DFT results

DD-r2SCAN run on β-Si3N4, Si interstitial (Si_i), net spin 1 μB at charge -3 and 0 μB at charge -4, in a metastable form at charge -3 (remark: an unsure charge correction; such values missed their lab check) finished: relaxation energy in charge state -3, from the equilibrium geometry of charge state -4 = 1.11 eV, Huang–Rhys S of the final charge state -3 after a vertical transition at the geometry of charge state -4 = 21, accepting-mode phonon energy ħΩ for charge state -3, along the -3/-4 configuration coordinate = 46 meV, relaxation energy in charge state -4, from the equilibrium geometry of charge state -3 = 1.06 eV, Huang–Rhys S of the final charge state -4 after a vertical transition at the geometry of charge state -3 = 19, accepting-mode phonon energy ħΩ for charge state -4, along the -3/-4 configuration coordinate = 48 meV
DD-r2SCAN run on Ga1 N1, Ga interstitial (Ga_i), net spin 1 μB at charge +2 and 0 μB at charge +1 (remark: such values missed their lab check) finished: relaxation energy in charge state +2, from the equilibrium geometry of charge state +1 = 1.01 eV, relaxation energy in charge state +1, from the equilibrium geometry of charge state +2 = 0.98 eV
r²SCAN run on zinc-blende SiGe (F-43m), B on Ge's site next to a vacancy of Si, an ordered alloy, net spin 0 μB at charge +1 and 1 μB at charge 0 (remark: one charge would lose its carrier to a band; such values missed their lab check) finished: relaxation energy in charge state +1, from the equilibrium geometry of charge state 0 = 0.07 eV, Huang–Rhys S of the final charge state +1 after a vertical transition at the geometry of charge state 0 = 6.9, accepting-mode phonon energy ħΩ for charge state +1, along the +1/0 configuration coordinate = 10 meV, relaxation energy in charge state 0, from the equilibrium geometry of charge state +1 = 0.07 eV, Huang–Rhys S of the final charge state 0 after a vertical transition at the geometry of charge state +1 = 6.8, accepting-mode phonon energy ħΩ for charge state 0, along the +1/0 configuration coordinate = 10 meV
DD-r2SCAN run on diamond cubic Si (Fd-3m), Sb on Si's site next to interstitial N, net spin 1 μB at charge +1 and 0 μB at charge 0 (remark: such values missed their lab check) finished: relaxation energy in charge state +1, from the equilibrium geometry of charge state 0 = 0.37 eV, Huang–Rhys S of the final charge state +1 after a vertical transition at the geometry of charge state 0 = 32, accepting-mode phonon energy ħΩ for charge state +1, along the +1/0 configuration coordinate = 12 meV, relaxation energy in charge state 0, from the equilibrium geometry of charge state +1 = 0.49 eV, Huang–Rhys S of the final charge state 0 after a vertical transition at the geometry of charge state +1 = 21, accepting-mode phonon energy ħΩ for charge state 0, along the +1/0 configuration coordinate = 24 meV
HSE06 run on alpha-quartz SiO2 (P3221), Ge on Si's site, net spin 0 μB at charge 0 and 1 μB at charge -1 (remark: the same atoms are lower as another defect; from an extrapolated curve; such values missed their lab check) finished: relaxation energy in charge state -1, from the equilibrium geometry of charge state 0 = 2.29 eV
r²SCAN run on monoclinic HfO2 (P21/c), S on O's site, on the O site with 3 Hf neighbours at a mean 2.08 Å, net spin 0 μB at charge +4 and 1 μB at charge +3, in a metastable form at charge +3 (remark: it has rearranged away from the named sites; the same atoms are lower as another defect; one charge is never the lowest (negative U); such values missed their lab check) finished: relaxation energy in charge state +4, from the equilibrium geometry of charge state +3 = 2.04 eV, Huang–Rhys S of the final charge state +4 after a vertical transition at the geometry of charge state +3 = 35, accepting-mode phonon energy ħΩ for charge state +4, along the +4/+3 configuration coordinate = 56 meV, relaxation energy in charge state +3, from the equilibrium geometry of charge state +4 = 1.91 eV, Huang–Rhys S of the final charge state +3 after a vertical transition at the geometry of charge state +4 = 78, accepting-mode phonon energy ħΩ for charge state +3, along the +4/+3 configuration coordinate = 22 meV
DD-r2SCAN run on Ga1 In1 O4 Zn1 (P2/m, No. 10), Se incorporated on the O sublattice (SeO), with its cations ordered, on the O site with 1 Ga + 3 In neighbours at a mean 2.15 Å, net spin 0 μB at charge +4 and 1 μB at charge +3 (remark: it has rearranged away from the named sites; one charge is never the lowest (negative U); an unsure charge correction; from an extrapolated curve; such values missed their lab check) finished: relaxation energy in charge state +3, from the equilibrium geometry of charge state +4 = 1.70 eV, Huang–Rhys S of the final charge state +3 after a vertical transition at the geometry of charge state +4 = 68
DD-r2SCAN run on wurtzite AlN (P63mc), interstitial C, net spin 1 μB at charge -1 and 0 μB at charge -2, in a metastable form at charge -2 (remark: such values missed their lab check) finished: relaxation energy in charge state -1, from the equilibrium geometry of charge state -2 = 1.06 eV, Huang–Rhys S of the final charge state -1 after a vertical transition at the geometry of charge state -2 = 29, accepting-mode phonon energy ħΩ for charge state -1, along the -1/-2 configuration coordinate = 32 meV, relaxation energy in charge state -2, from the equilibrium geometry of charge state -1 = 1.14 eV, Huang–Rhys S of the final charge state -2 after a vertical transition at the geometry of charge state -1 = 18, accepting-mode phonon energy ħΩ for charge state -2, along the -1/-2 configuration coordinate = 58 meV
r²SCAN run on 4H-SiC, F incorporated on the C sublattice (FC), on the quasi-cubic site of C, net spin 1 μB at charge +2 and 0 μB at charge +1 (remark: one charge is never the lowest (negative U); such values missed their lab check) finished: relaxation energy in charge state +2, from the equilibrium geometry of charge state +1 = 0.97 eV, Huang–Rhys S of the final charge state +2 after a vertical transition at the geometry of charge state +1 = 34, accepting-mode phonon energy ħΩ for charge state +2, along the +2/+1 configuration coordinate = 27 meV, relaxation energy in charge state +1, from the equilibrium geometry of charge state +2 = 0.64 eV, Huang–Rhys S of the final charge state +1 after a vertical transition at the geometry of charge state +2 = 18, accepting-mode phonon energy ħΩ for charge state +1, along the +2/+1 configuration coordinate = 32 meV
HSE06 run on β-Ga2O3 (C2/m, No. 12), Ga vacancy (VGa), on the Ga site with 4 O neighbours at a mean 1.84 Å, net spin 2 μB at charge -1 and 1 μB at charge -2, in a metastable form at charge -1 (remark: one charge is never the lowest (negative U); such values missed their lab check) finished: relaxation energy in charge state -1, from the equilibrium geometry of charge state -2 = 1.09 eV, Huang–Rhys S of the final charge state -1 after a vertical transition at the geometry of charge state -2 = 26, accepting-mode phonon energy ħΩ for charge state -1, along the -1/-2 configuration coordinate = 35 meV, relaxation energy in charge state -2, from the equilibrium geometry of charge state -1 = 1.35 eV, Huang–Rhys S of the final charge state -2 after a vertical transition at the geometry of charge state -1 = 30, accepting-mode phonon energy ħΩ for charge state -2, along the -1/-2 configuration coordinate = 40 meV
HSE06 run on Ge, Sn–vacancy complex (SnGe–VGe), net spin 1 μB at charge -1 and 0 μB at charge -2 (remark: it has rearranged away from the named sites; depends on the cell's size; such values missed their lab check) finished: relaxation energy in charge state -1, from the equilibrium geometry of charge state -2 = 0.02 eV, Huang–Rhys S of the final charge state -1 after a vertical transition at the geometry of charge state -2 = 1.2, accepting-mode phonon energy ħΩ for charge state -1, along the -1/-2 configuration coordinate = 17 meV, relaxation energy in charge state -2, from the equilibrium geometry of charge state -1 = 0.02 eV, Huang–Rhys S of the final charge state -2 after a vertical transition at the geometry of charge state -1 = 1.3, accepting-mode phonon energy ħΩ for charge state -2, along the -1/-2 configuration coordinate = 18 meV
HSE06 run on corundum (Al2O3), Br incorporated on the O sublattice (BrO), net spin 1 μB at charge 0 and 0 μB at charge -1 (remark: one charge is never the lowest (negative U); from an extrapolated curve; such values missed their lab check) finished: relaxation energy in charge state -1, from the equilibrium geometry of charge state 0 = 1.59 eV, Huang–Rhys S of the final charge state -1 after a vertical transition at the geometry of charge state 0 = 23